Computed values

With ωB97M-V/SMD//B3LYP-D4, we obtain for the second transition structure along the aqueous pathway for H₃O⁺-assisted In–N scission by HF in InN modeled as an In(OH)F(H₂O)-NHIn(OH)₂(H₂O) cluster (3 further explicit waters, etchant at 1 mol/L, its parts already together, a path on which the metal first binds the new group; at this point: In-O forms, In-N breaks and H transfer) a In-N Wiberg bond order (bond to the leaving group) of 0.15, an intrinsic atomic orbital charge on the central In of 1.61 e, an intrinsic atomic orbital charge on the leaving N of -1.02 e and a In-O Wiberg bond order (forming bond) of 0.24.